Computed values

compound	space group	functional	remark	result
orthorhombic La5Fe2Bi	No. 69	r²SCAN	-	incompressibility 40 GPa
tetragonal VNiIrGa	No. 119	r²SCAN	-	incompressibility 232 GPa
Rb2K6Hg3O	C2/m	r²SCAN	-	ρλ product along the least favorable axis 59.3 ×10⁻¹⁶ Ω m²
tetragonal Ru2Ir3Zn	No. 123	r²SCAN	metallic, and in good metals electrons carry most of the heat	bulk/shear modulus ratio 1.77; longitudinal speed of sound 5.52 km s⁻¹; S-wave velocity VS 3.13 km s⁻¹; mean sound speed 3.48 km s⁻¹; Debye temperature (ΘD) 432 K; minimum lattice thermal conductivity κ_min 1.1 W/m·K
monoclinic Cr(SO4)F	No. 15	r²SCAN+U	-	incompressibility 74 GPa
tetragonal BaPd4Zn8	No. 139	r²SCAN	-	Zn–Zn nearest-neighbor distance 2.60 angstrom; minimum Pd–Zn interatomic distance 2.62 angstrom; minimum Ba–Zn interatomic distance 3.16 angstrom
orthorhombic Sm3FeO6	No. 36	r²SCAN+U	4f levels left out; 4f moments left out	rate of change of the band gap with pressure -5.6 meV/GPa; calculated band-gap deformation potential dE_g/d ln V 0.80 eV; calculated V(∂Eg^dir/∂V) 0.62 eV; fractional change in magnetic moment per fractional change in volume 0.01; bulk modulus B 142 GPa
Ca3Zn2	P42/mnm	r²SCAN	-	Zn-site Vzz 0.90 ×10²¹ V/m²; quadrupole asymmetry parameter for zinc 0.62; Zn quadrupolar coupling magnitude 2.64 MHz; highest Zn NQR frequency 0.744 MHz
marokite-type manganese(II,III) oxide	-	r²SCAN+U	-	mean Bader charge on manganese atoms 1.72 e; mean Bader charge on oxygen atoms -1.29 e
monoclinic La3Al2TiO9	No. 12	r²SCAN+U	-	effective hole mass 12° away from the [10−1] direction 6.0 mₑ; valence-band hole effective mass at an angle of 23° to the reciprocal axis c* 13 mₑ; hole effective mass along the b axis 21 mₑ
orthorhombic potassium sulfamate	No. 57	r²SCAN	-	energy separation ΔE to the next valence band 0.00 eV
tetragonal BaAg3Sn	No. 107	r²SCAN	-	barium 5d density of states at the Fermi energy per eV per barium atom 0.51; silver 4d density of states at the Fermi energy per eV per silver atom 0.044; tin 5s density of states at the Fermi energy per eV per tin atom 0.072; tin 5p density of states at the Fermi energy per eV per tin atom 0.57